| Compound | Space group | System | Theory | Distance from the Pt atom to its nearest neighbour, O (charge +4) [Å] | Distance from the Pt atom to its nearest neighbour, O (charge +3) [Å] | Distance from the Pt atom to its nearest neighbour, O (charge +2) [Å] | Distance from the Pt atom to its nearest neighbour, O (charge +1) [Å] | Distance from the Pt atom to its nearest neighbour, O (charge 0) [Å] |
|---|---|---|---|---|---|---|---|---|
| rutile GeO2 | P42/mnm | interstitial Pt | r²SCAN | 1.93 | 1.93 | 1.90 | 1.94 | 1.92 |